- monoclinic HfWO4 (space group C2/m, #12): r2SCAN mean distance between the W site and its first-shell neighbors 1.919 angstrom
- monoclinic Ca3MgW4O16 (space group C2, #5): r2SCAN mean distance between the W site and its first-shell neighbors 1.885 angstrom